CuAu-ordered CuGaTe$_{2}$ / B3PW91 / theoretical bandgap: 1.02 eV; vs measured: CuGaTe2 (chalcopyrite, I-42d): band gap = 1.24 eV
Al$_{2}$PSbO$_{8}$ (Cmmm, No. 65) / LDA / transverse sound velocity v$_{t}$ of the polycrystalline aggregate: 5.470 km/s / Debye temperature from elastic constants: 871.9 K